{"compound": "zinc tungsten oxide (Zn2WO4)", "space_group": "C2/c", "method": "r²SCAN", "bulk elastic modulus [GPa]": 92}
{"compound": "titanium niobium indium nitride (Ti3NbIn2N2)", "space_group": "P3m1", "method": "r²SCAN+DMFT at 600 K with no U on the anions", "optical spectral weight ratio SW_DMFT/SW_band (0.5 eV cutoff) [%]": 98, "T_vis of a 10 nm metal film from DMFT [%]": 25, "α_sol (flat surface, DMFT) [%]": 44.8, "α_DMFT(λ = 5000 nm) [per μm]": 31.0, "reflectivity at 5000 nm (DMFT) [%]": 87, "paramagnetic gap from the DMFT optics calculation [eV]": 0.0}